compound & space group & system & functional & remark & result \\
\hline
KScS2 & R-3m & - & r2SCAN+rVV10 & - & G-modulus 36 GPa; tensile modulus 89 GPa \\
orthorhombic CuSi$_{2}$O$_{5}$ & Pnma, #62 & temperature: 300 & Boltzmann equation in the hybrid HSE06 & without scattering by spins & average κ$_{L}$ at 300 K (HSE06, BTE) 3.39 W/(m·K); phonon thermal conductivity κ$_{ph}$ in the direction where it is lowest, from the Boltzmann equation with HSE06 at 300 K 1.12 W/(m·K); ratio of κ$_{L}$ along the most conductive direction to that along the least conductive at 300 K (Boltzmann transport, HSE06) 5.65 \\
rhombohedral NaYAg$_{3}$Sc$_{3}$Se$_{8}$ & R$\bar{3}$m, #166 & - & r²SCAN & - & theoretical density 5.50 g/cc; formation energy with respect to competing phases 40 meV per atom; cohesive energy E$_{c}$ 4.30 eV atom⁻¹ \\
rhombohedral NbTc$_{2}$N$_{2}$ & R$\bar{3}$m, #166 & - & Meep, on r2SCAN & - & wire-grid extinction ratio (ER) at λ = 365 nm 34.9 dB; transmittance of the wire-grid polariser at a wavelength of 365 nm 66 % \\
cubic LiScRhH$_{6}$ & F$\bar{4}$3m, #216 & - & r²SCAN & - & average volume per atom 8 Å³ per atom \\
monoclinic Cu$_{2}$TiTa$_{3}$O$_{11}$ & Cc, #9 & - & r2SCAN+U & - & average volume per atom 12 Å³ per atom \\
LiNb3 & Pm-3n & - & r²SCAN & - & average volume per atom 17 Å³ per atom \\
monoclinic Sr$_{4}$Ge$_{3}$N$_{2}$(10$\bar{2}$) surface & P2$_{1}$/m, #11 & - & r2SCAN+rVV10 & - & surface energy γ 0.9 J/m² \\
orthorhombic SrCl$_{2}$F$_{4}$ & Fddd, #70 & - & PBE0 & - & formation enthalpy -1.9 eV atom⁻¹ \\
Zn2Sn3O8 & C2/m & - & r2SCANh & - & calculated direct band gap 3.11 eV; calculated band gap in the presence of spin-orbit coupling 2.96 eV; theoretical density 6.41 g/cc; formation energy with respect to competing phases 88 meV per atom \\
tetragonal OsBeGe & I4mm, #107 & - & r²SCAN & - & average volume per atom 12 Å³ per atom \\
orthorhombic NiB$_{4}$O$_{7}$ & Ama2, #40 & - & Boltzmann equation in r2SCAN+U & - & κ$_{C}$/(κ$_{P}$ + κ$_{C}$) at T = 300 K (r2SCAN+U phonon BTE) 2.52 %; average phonon linewidth-to-frequency ratio at 300 K from the Boltzmann transport equation with r2SCAN+U 0.72 % \\